With HSE06, we obtain for $\mathrm{Li_{Zn}}$ in InGaZnO$_{4}$ (indium gallium zinc oxide) (P2/m, #10) (Ga and Zn ordered in rows, charge +1, spin 1, about C1 symmetry, nucleus: Ga with 5 O at 1.87 to 2.13 Å, 1.91 Å from the atom with the most spin) (remark: the isotropic part lacks core polarization) a gallium-69 contact hyperfine constant of -40.4 MHz and a b(⁶⁹Ga) (axial hf term, A∥ = a + 2b) of -0.53 MHz. With DD-PBE0 on HSE06 geometries, we obtain for $\mathrm{Li_{Ga}}$ in wurtzite gallium mononitride (charge +1, spin 3/2, about Cs symmetry, nucleus: Ga with 4 N at 1.92 to 1.96 Å, 3.84 Å from the atom with the most spin, mean of 3 alike) (remark: a lower, rearranged state exists; the ground state is unsure; the isotropic part lacks core polarization) a gallium-69 contact hyperfine constant of -15.4 MHz and a b(⁶⁹Ga) (axial hf term, A∥ = a + 2b) of 0.73 MHz. With r²SCAN on HSE06 geometries, we obtain for a vacancy of Ga next to interstitial H in beta-Ga2O3 (C2/m) (charge -1, spin 1/2, on the Ga site with 4 O at a mean 1.84 Å, about Cs symmetry, nucleus: Ga with 4 O at 1.82 to 1.86 Å, 4.27 Å from the atom with the most spin) (remark: the isotropic part lacks core polarization; in a test radical the isotropic part was over 25% off the all-electron value) a gallium-69 contact hyperfine constant of -5.83 MHz and a b(⁶⁹Ga) (axial hf term, A∥ = a + 2b) of 0.43 MHz. Calculations on a nearest-neighbor $\mathrm{V_{P}}$–$\mathrm{V_{Ga}}$ pair in cubic gallium monophosphide (charge -3, spin 1/2, about Cs symmetry, nucleus: Ga with 3 P at 2.42 to 2.53 Å and 1 Ga at 2.82 Å, 3.46 Å from the atom with the most spin, mean of 2 alike) with PBEsol on HSE06 geometries (remark: the isotropic part lacks core polarization) yield a gallium-69 contact hyperfine constant of 252 MHz and a b(⁶⁹Ga) (axial hf term, A∥ = a + 2b) of 7.80 MHz. With HSE06, we obtain for a vacancy of As next to interstitial H in zinc-blende GaAs (F-43m) (charge +1, spin 1/2, about Cs symmetry, nucleus: Ga with 1 H at 1.60 Å and 3 As at 2.45 to 2.46 Å, 3.94 Å from the atom with the most spin) (remark: this charge is never the stable one; the isotropic part lacks core polarization) a gallium-69 contact hyperfine constant of 382 MHz and a b(⁶⁹Ga) (axial hf term, A∥ = a + 2b) of 12.4 MHz. Calculations on a nearest-neighbor $\mathrm{H_{i}}$–$\mathrm{Ga_{Si}}$ pair in α-quartz silicon(IV) oxide (P3$_{2}$21, #154) (charge -1, spin 1/2, about C1 symmetry, nucleus: Ga with 3 O at 1.82 to 1.93 Å, part of the defect and with the most spin) with PBEsol on HSE06 geometries (remark: this charge is never the stable one; the isotropic part lacks core polarization) yield a gallium-69 contact hyperfine constant of 4169 MHz and a b(⁶⁹Ga) (axial hf term, A∥ = a + 2b) of 81.5 MHz.